DFT results

Calculations on WMo$_{2}$N$_{3}$ [P$\bar{3}$m1] (+1.6% equibiaxial strain in (0001)) with vdW-DF-cx yield a calculated band gap of 0.00 eV.
With DFT-PBE, we obtain for ScInGa$_{2}$O$_{6}$ [R3] a calculated band gap of 2.93 eV.
Calculations on NbNi$_{3}$ [Pmmn] (+1.5% equibiaxial strain in (001)) with RPBE yield a calculated band gap of 0.00 eV.
Calculations on Rb$_{2}$TlBiCl$_{6}$ [Fm$\bar{3}$m] with DFT-PBEsol yield a calculated band gap of 1.73 eV.
Calculations on CO2 [P6222] with HSE03 yield a calculated band gap of 8.19 eV.
Calculations on Ta2O5 [Pmmn] with DFT-PBEsol yield a calculated band gap of 2.20 eV. In experiments on Ta2O5 (phase not stated), the band gap is 4.0 eV.
With HSE06@PBE, we obtain for ilmenite cadmium metastannate a calculated band gap of 2.68 eV. Measurements on it find a band gap of 3.07 eV (ilmenite).
With PW91, we obtain for Si$_{3}$CGe$_{2}$ [Imm2] (uniaxially strained by -1% along [010]) a calculated band gap of 0.00 eV.